* TiSi2O6 (C2), neutral Si-on-Ti antisite, 36-atom cell, from the pure elements: r²SCAN+rVV10 defect formation energy 0.54 eV
* triclinic ordered Sn₀.₂₅Si₀.₂₅Ge₀.₅ (P1, triclinic), neutral Sn antisite on the Ge site (Sn(Ge)) (site 2 of 4), 32-atom supercell, referenced to the pure elements: PBE defect formation energy 0.33 eV
* CuAu-I ordered InGaAs2 (P-4m2), neutral In-on-Ga antisite, 32-atom cell, from the pure elements: r²SCAN defect formation energy 0.08 eV
* monoclinic PtTiSi₂ (Pm, monoclinic), neutral vacancy on the Si sublattice (V(Si)) (site 1 of 8), 32-atom supercell, referenced to the pure elements: PBE (remark: doubtful: it includes the strain energy of another functional's geometry) defect formation energy 1.70 eV
* NaAlTe2 (Amm2), neutral Al-on-Na antisite, 36-atom cell, from the pure elements: r²SCAN+D3(BJ) (remark: doubtful: it includes the strain energy of another functional's geometry) defect formation energy 0.40 eV
* Ge3Si3N8 (Imm2), neutral Ge vacancy (4-fold site), 28-atom cell, from the pure elements: r²SCAN (remark: doubtful: the cell, or its vacuum, may be too small for this result) defect formation energy 8.17 eV
* monoclinic ordered Mg₀.₇₅Zn₀.₂₅O (Pm, monoclinic), neutral vacancy on the O sublattice (V(O)) (site 3 of 4), 32-atom supercell, referenced to the pure elements: PBEsol defect formation energy 6.21 eV
* monoclinic NbTaHf₂C₄ (P2/m, monoclinic), neutral Ta antisite on the Nb site (Ta(Nb)), 32-atom supercell, referenced to the pure elements: MACE-MPA-0 (machine-learned potential) defect formation energy -0.33 eV
* In5AlSb6 (Pmm2), neutral O interstitial, 24-atom cell, from the pure elements: r²SCAN defect formation energy -2.24 eV
* rhombohedral PdRuSi₄ (R3̄m, rhombohedral), neutral vacancy on the Ru sublattice (V(Ru)), 24-atom supercell, referenced to the pure elements: PBE (remark: doubtful: it includes the strain energy of another functional's geometry) defect formation energy 1.40 eV
* BiSbS₃, neutral vacancy on the Sb sublattice (V(Sb)) in a sheet, 20-atom supercell, referenced to the pure elements: AM05 (remark: doubtful: it includes the strain energy of another functional's geometry) defect formation energy 3.39 eV
* chalcopyrite BeSiAs₂, neutral vacancy on the As sublattice (V(As)), 32-atom supercell, referenced to the pure elements: PBEsol defect formation energy 3.19 eV